Ru(0001), with a quarter layer of O in hcp hollows (2×2), surface Ru atom (bonded to O and 9 Ru, and to N of the adsorbate; 1.1 Å below the adsorbate-free surface's top heavy atom; one of 2 alike) beside intact adsorbed benzotriazole, coverage 0.99 per nm² by r²SCAN+rVV10 -> bonded Ru–O distance 2.03 Å, shortest Ru-Ru bond distance 2.59 Å, largest bond length d(Ru–Ru) 2.87 Å, r(Ru_surf–N_ads) 2.18 Å